Computed values

Cadmium substituting for bismuth in monoclinic BiSbTe3 (P2/m) (an ordered alloy, in the growth that favours it most, with chemical potentials relative to the elements of -1.03 eV for Cd and -0.67 eV for Bi) was studied in r²SCAN+rVV10 with HSE06 band edges (remark: an unsure finite-size correction; not checked against measurements), where its formation energy in the -1 charge state with the Fermi level at the valence band maximum equals 0.37 eV and its formation energy with the Fermi level at midgap equals 0.06 eV. Ruthenium substituting for aluminum in cubic ordered Ga0.25Al0.75P (P-43m) (an ordered alloy, in the growth that favours it most, with chemical potentials relative to the elements of -0.7 eV for Ru and -0.81 eV for Al) was studied in r²SCAN with HSE06 band edges (remark: the defect may not keep this charge in a larger cell; an unsure finite-size correction; not checked against measurements), where its formation energy in the -3 charge state with the Fermi level at the valence band maximum equals 9.81 eV.